crystal; case; method; lowest Wiberg bond order from Fe to Cl; highest Wiberg bond order from Fe to Cl; Wiberg bond order from Fe to water
aqueous [FeCl5(H2O)]²⁻; octahedral, sextet; ωB97M-V/SMD//B3LYP-D4 with no outer waters; 0.33; 0.47; 0.12